Simulation summary

interstitial molecular O2 in amorphous gallium zinc oxide (Ga:Zn = 5:1), at a void-edge site hosting molecular O2 (S = 1) at q = 0, neither O coordinated to a metal; HSE (remark: a learned potential made the glass; not checked against measurements, and a related check on crystals missed; one site in one model); effective correlation energy U: -0.29 eV